DFT results

Within PBEsol on r2SCAN geometries, solute Zr atoms in WN (space group Pm-3m, no. 221) (Δμi ≤ 0 and vacancy E_f ≥ 0 as the only bounds on the rich limits, no limits from other compounds) (remark: not checked against measurements; this route is in doubt) is found to have an equilibrium activation energy of diffusion as an interstitial, from its most stable site (W-rich) of 6.56 eV and an equilibrium activation energy of diffusion as an interstitial, from its most stable site (N-rich) of 6.75 eV.